Computed values

Calculations on TiSI in Pmmn with r²SCAN+rVV10 yield a density ρ of 4.53 g/cm3, an E<sub>compound</sub> − E<sub>competing</sub> phases of 24 meV per atom, a cohesive energy (E<sub>coh</sub>) of 4.48 eV atom⁻¹ and a Fermi-level density of states of 0.39 per eV per atom.

Calculations on Fe<sub>3</sub>InTe<sub>3</sub> in C2/m, #12 with DFT-r2SCAN yield a volume of 24 Å^3/atom.

Calculations on KNaMn2O4 in C2/m with r²SCAN+U+rVV10 yield a volume of 12 Å^3/atom.

With r²SCAN+rVV10, we obtain for GdZn<sub>2</sub> in Imma, #74 a max. atomic moment of 7.24 μ_B, a J<sub>s</sub> of 1.52 T, an absolute DOS spin polarization at E<sub>F</sub> of 8 % and a ferromagnetic stabilization energy relative to the lowest competing magnetic order of 14 meV per magnetic atom.